First-principles data

DD-PBE0 on HSE06 geometries predicts that a Mg–Hf defect pair (MgAl–HfAl) in corundum (Al₂O₃) (charge +1, spin 1/2, about C1 symmetry, nucleus: Mg with 6 O at 1.89 to 2.36 Å, part of the defect, 2.36 Å from the atom with the most spin) (remark: the isotropic part lacks core polarization) has an isotropic hyperfine constant a(²⁵Mg) of 2.06 MHz and an anisotropic ²⁵Mg hyperfine coupling constant b (A∥ = a + 2b) of -0.43 MHz. r2SCAN on HSE06 geometries predicts that a N–Ga defect pair (NO–GaMg) in rock salt MgO (charge -1, spin 1/2, about C4v symmetry, nucleus: Mg with 1 N at 2.08 Å and 5 O at 2.12 to 2.13 Å, 3.98 Å from the atom with the most spin) (remark: this charge is never the stable one; the isotropic part lacks core polarization) has an isotropic hyperfine constant a(²⁵Mg) of -8.24 MHz and an anisotropic ²⁵Mg hyperfine coupling constant b (A∥ = a + 2b) of -0.34 MHz.